First-principles data

GaAl7N8 (space group Cm), Sb on Al's site, an ordered alloy, on the 4b site with 4 N neighbours at a mean 1.89 Å / r²SCAN with HSE06 band edges (remark: an unsure finite-size correction; the host's gap may be too narrow) / (+1/+2) thermodynamic transition level above the valence band edge: 3.04 eV / (+1/+2) thermodynamic transition level below the conduction band edge: 2.19 eV
the gas-phase ion-pair formation e⁻ + MoO2Cl(OMe) → MoO2(OMe)⁺ + Cl⁻ + e⁻ / CCSD(T)//ωB97X-D3(BJ) (remark: not checked against measurements; some of this molecule's thresholds have a large triples correction) / thermodynamic energy threshold E_thr at 0 K: 9.30 eV
reaction AlHBr(g) + e⁻ → AlH⁺(g) + Br⁻(g) + e⁻ / PBE0-D3(BJ)//ωB97X-D3(BJ) (remark: not checked against measurements) / thermodynamic energy threshold E_thr at 0 K: 7.99 eV
low-density amorphous InGaZnO4 (4.75 g/cm³), O atom (bonded to 1 In, 1 Ga and 2 Zn at 1.82 to 2.40 Å), undefected host, quenched structure no. 7 / LAK on r²SCAN geometries (remark: such values missed their lab check; a learned potential made the glass) / ¹⁷O NMR quadrupolar coupling parameter C_Q: 2.53 MHz
cadmium sulfide (space group No. 216), (111) lamella of four hexagonal-stacked layers, for the pair of interfaces, repeat distance 54 Å / r2SCAN meta-GGA (remark: not checked against measurements; a shift away from the gap comes only from the repetition) / calculated decrease in band gap: 0.006 eV / valence band edge shift with respect to the perfect crystal: 0.021 eV / conduction band offset relative to the perfect crystal (positive upward): 0.015 eV
niobium arsenide (space group No. 109), unsupported (001) film with a thickness of 0.59 nm, made, 4 atomic layers thick, inequivalent surfaces, Nb termination on top / RPBE on rescaled r²SCAN geometries (remark: this method missed its lab check on elements' work functions) / (Φ_top + Φ_bottom)/2: 4.30 eV
OH-terminated amorphous SiO2 (4.1 OH nm⁻²), reaction [C4H9O3P]H* + Hf(MeCp)2Me(OMe) → [C4H9O3P]Hf(MeCp)2(OMe)* + CH4 (Hf(MeCp)2Me(OMe) = methoxo(methyl)bis(methylcyclopentadienyl)hafnium) at a full inhibitor layer of butylphosphonic acid (bound by BuPO3H2 + OH* → PC4H10O3* + H2O; 3.4 per nm²), cell footprint 1.45 nm², gas pressure set to 10 Pa / transition-state theory on rev-vdW-DF2//r²SCAN+rVV10 (remark: not checked against measurements; a spectator ligand has slipped on or left its metal; from a constrained structure, not a true saddle; one patch of a glass that a learned potential made; the separated products may be too high; the slab has a lower form; the top may be a constrained point on the way into the layer; with estimated vibrations) / log10 of the net rate per site in s⁻¹ at 150 °C, ignoring competing reactions: -12.8 / log10 of the net rate per site in s⁻¹ at 250 °C, ignoring competing reactions: -11.1 / log10 of the net rate per site in s⁻¹ at 350 °C, ignoring competing reactions: -9.9
the gas-phase reaction PdCl2(PMe3)2 → PdCl2(PMe3) + PMe3 / a collision-limit estimate on ωB97M-V//PBE0-D3(BJ) (remark: not checked against measurements) / log10 of the upper limit to the high-pressure-limit rate constant (s⁻¹) at 200 °C: 0.3 / log10 of the upper limit to the high-pressure-limit rate constant (s⁻¹) at 300 °C: 3.6 / log10 of the upper limit to the high-pressure-limit rate constant (s⁻¹) at 400 °C: 5.9
homogeneous gas reaction RhCl(CO)2 + H → Rh(CO)2 + HCl (abstraction by H) / transition-state theory with Eckart tunneling on r²SCAN-D4//ωB97X-D3(BJ) (remark: not checked against measurements; in ωB97M-V at 300 °C it's limited by collisions, so only an upper bound; part of the path wasn't followed, so the barrier may be higher; overstated, as the saddle lies below the reactants) / decadic logarithm of the reaction rate constant in cm³ per molecule per second at 100 °C in the high-pressure limit: -8.7 / decadic logarithm of the reaction rate constant in cm³ per molecule per second at 200 °C in the high-pressure limit: -8.6 / decadic logarithm of the reaction rate constant in cm³ per molecule per second at 300 °C in the high-pressure limit: -8.6 / decadic logarithm of the reaction rate constant in cm³ per molecule per second at 400 °C in the high-pressure limit: -8.5
gas-phase ligand-exchange intermediate (reactants Pt(CH2CHCH2)2 + SiH2Cl2, products Pt(CH2CHCH2)Cl + SiH2ClCH2CHCH2), S = 0, its only reacting bonds being the original Pt–C and the newly formed Pt–Cl / PBE0-D3(BJ)//ωB97X-D3(BJ) (remark: not checked against measurements) / enthalpy change from the free reactants at 298 K: 28.3 kJ/mol
silicon carbide (space group No. 186), 4H polytype, [0001] uniaxial tension, all other stress components zero / DFT (PBEsol) (remark: not checked against measurements) / nominal tensile strain at the stress maximum: 15 %
CH3N(CH)NH2(ads) on Ni(111) / rev-vdW-DF2 / closest C(ads)–Ni(surf) contact: 1.94 angstrom / closest N(ads)–Ni(surf) contact: 2.01 angstrom / r_max(C–N), adsorbate-internal bonds: 1.45 angstrom / r(N–N) within the adsorbate: 1.42 angstrom
hydroxylated m-ZrO2(-111) at a bridging OH coverage of 4.5 nm⁻², surface O atom (bonded to H and Zr, and to Si of the adsorbate; donating an H bond to I; 0.7 Å above the adsorbate-free surface's top heavy atom) beside reacted SiH2I2 (split into SiH2 (on O and Zr), I (on Zr) and I (with no bond to the surface)), areal coverage of 0.75 per square nanometer / PBEsol ΔSCF on r²SCAN+rVV10 geometries (remark: its lab check passed, but had no case like this; other products may be lower) / EB(O 1s) (adsorbate-free surface E_vac = 0, calibrated to one experimental line): 536.99 eV / binding energy offset of the oxygen 1s photoemission peak from the substrate's own peak: 2.16 eV
formation of BCl2SiCl3 from BCl3 and SiCl2 via gas-phase insertion / ωB97M-V//ωB97X-D3(BJ) / heat of reaction ΔH at 298 K: -134.1 kJ/mol / free enthalpy of reaction ΔrG at 100 °C and 1 bar: -74.4 kJ/mol / free enthalpy of reaction ΔrG at 200 °C and 1 bar: -57.6 kJ/mol / free enthalpy of reaction ΔrG at 300 °C and 1 bar: -40.8 kJ/mol / free enthalpy of reaction ΔrG at 400 °C and 1 bar: -24.1 kJ/mol
diamond cubic silicon (space group No. 227), Mn_Si, lowest-energy structure taken separately for each charge / HSE06 hybrid DFT (remark: a charge isn't stable at this strain) / defect level (+1/0) above Ev with -2% biaxial strain in the (001) plane, in the energetically preferred orientation: -0.009 eV
bare Ru(0001), band of the rock of CH3 bonded to Ru and Si (mixed with the rock of CH3 bonded to Si; the 3rd highest in wavenumber of 3 such; 3 modes per cell) at the reacting site before the step Cl* + SiMe3* → SiMe3Cl (earlier: SiMe3Cl dissociates at its bond to Cl), 1.0 nm² cell / DFT (PBEsol) (remark: such values missed their lab check in r2SCAN+rVV10) / intensity-weighted average harmonic wavenumber: 678 cm^-1